Simulation summary

DFT-r2SCAN run on Nd₅Ir₂Pb (I4/mcm, tetragonal) (remark: 4f moments left out; the magnetic order is undecided) finished: net magnetization = 0.07 μB/atom
r2SCAN0 run on SrZr(BO₃)₂ (R-3, rhombohedral) finished: computed bandgap energy = 7.75 eV
DFT-r2SCAN run on palmierite-type Sr₃V₂O₈(11-23) surface finished: surface formation energy = 0.77 J/m²
r2SCAN+rVV10 run on LiInSe₂ (Pna2₁, orthorhombic) finished: formation energy from the elements = -1.03 eV/atom
DFT-r2SCAN run on Ge₇CF₃₂ (I-43m, cubic) finished: formation energy from the elements = -2.45 eV/atom
r2SCAN+rVV10 run on BeSnAsP(11-1) surface (Cc, monoclinic) (remark: may be polar) finished: surface formation energy = 1.17 J/m²
r2SCAN+rVV10 run on Sc₃VO₆ (Ia-3, cubic) finished: formation energy from the elements = -3.59 eV/atom
DFT-r2SCAN run on In3GaO6 (R-3) finished: ρ = 6.93 g/cm³, formation energy with respect to competing phases = 19 meV atom⁻¹, E_coh per atom = 4.57 eV/atom
DFT-r2SCAN run on SrNiGe(001) surface (Pnma, orthorhombic) finished: adsorption energy E_ads of O at the r2SCAN level = -1.24 eV, adsorption energy E_ads of N at the r2SCAN level = -0.22 eV, r2SCAN adsorption energy of N relative to that of O = 1.027 eV
DFT-r2SCAN run on MnGaAl (P4/nmm, tetragonal) finished: highest magnetic moment on any atom = 2.58 μ_B, magnetization = 0.00 T, absolute spin polarisation at the Fermi level = 0.00 %, energy advantage of parallel spin alignment over the best alternative arrangement = -25 meV per magnetic atom
r2SCAN+rVV10 run on scheelite-type BaWO4 (I41/a) finished: ρ = 6.44 g/cm³, formation energy with respect to competing phases = -64 meV atom⁻¹, E_coh per atom = 6.55 eV/atom [observed: density 6.4 g/cm³ (tetragonal)]
DFT-r2SCAN run on La4N3F (R-3m), (0001) surface finished: surface formation energy = 0.39 J/m²
r2SCANh run on Mg₈Cd₄Zn₄OS₁₅ (Cm, monoclinic) finished: computed band gap with SOC = 3.11 eV, ρ = 3.37 g/cm³, formation energy with respect to competing phases = 70 meV atom⁻¹
DFT-r2SCAN run on TiWTc2 (Fm-3m), (331) surface finished: surface formation energy = 3.38 J/m²
DFT-r2SCAN run on Ca₂PdIn₈ (P4/mmm, tetragonal) finished: mean atomic volume = 24.4 Å³/atom
DFT-r2SCAN run on Re3Pd (Pm-3m) finished: ρ = 18.98 g/cm³, E_coh per atom = 6.58 eV/atom, total DOS at the Fermi energy = 0.626 per eV per atom
DFT-r2SCAN run on TmMoO₄(010) surface (C2/c, monoclinic) (remark: 4f levels left out) finished: valence band maximum below the vacuum level = 4.64 eV
DFT-r2SCAN run on Bi₂Mn₂O₇ (Fd-3m, cubic) finished: ρ = 8.19 g/cm³, formation energy with respect to competing phases = 51 meV atom⁻¹, E_coh per atom = 4.46 eV/atom
DFT-r2SCAN run on TaFeSi (Pnma, orthorhombic), no spin finished: mean atomic volume = 13.2 Å³/atom
DFT-r2SCAN run on TmCuGa₃ (I4mm, tetragonal) finished: formation energy from the elements = -0.50 eV/atom
r2SCAN+U run on Sr16CdCo7Te8O48 (P-1) finished: formation energy from the elements = -2.24 eV/atom
DFT-r2SCAN run on HgRh₂S₄ (Fd-3m, cubic) finished: ρ = 6.67 g/cm³, formation energy with respect to competing phases = -26 meV atom⁻¹, E_coh per atom = 3.85 eV/atom
r2SCAN+rVV10 run on BaThN₂ (P6₃/mmc, hexagonal) finished: net magnetization = 0.00 μB/atom
DFT-r2SCAN run on Zn2Ti3O8 (P4332), neutral O vacancy finished: change in net magnetic moment per vacancy = 0.00 μ_B